At the ωB97X-D3(BJ) level, gaseous WBr3⁺ (triplet, cation of: tungsten tribromide) (remark: a ground state's spin is unsure) shows a shortest W-Br distance (center to ligand) of 2.306 Å, a longest W-Br distance (center to ligand) of 2.326 Å, a smallest Br-W-Br angle of 115 degrees and a largest Br-W-Br angle of 130 degrees.